Calculations on the complex formed by C on a lattice site and a F interstitial in c-elemental silicon (charge 0, spin 1/2, about Cs symmetry, nucleus: Si with 1 F at 1.75 Å and 3 Si at 2.33 Å, 3.54 Å from the atom with the most spin) with r2SCAN on HSE06 geometries (remark: this charge is never the stable one; probably depends on the cell's size) yield a N↑ − N↓ in the atom's Voronoi cell of 0.009 electrons.